Calculated properties

Compound; Space group; System; Theory; Remark; Result
In7N2P2Sb3; R3m; neutral In vacancy (VIn) (site 1 of 7), 42-atom cell, from the pure elements; AM05; doubtful: it includes the strain energy of another functional's geometry; ΔEf -0.27 eV
Mn3Fe2Co6Ge; Imm2; -; DFT-r2SCAN; -; computed band-gap energy 0.00 eV
RhCo2Al3; P4/mmm; -; BEEF-vdW; -; computed band-gap energy 0.00 eV
MnFePtNi3; P4mm; (110) surface, 7.4 Å film; SOGGA; -; net magnetic moment μ 1.46 μ_B/atom